Computed values

Crystal & Symmetry & Theory & Result \\
\hline
Bi2 Cd1 Hf1 O6 & R3 & HSE06 & enthalpy of formation -1.8 eV atom⁻¹ \\
KLi3Se2 & C2/m & r2SCAN+rVV10 & mean atomic volume 22 Å³ per atom \\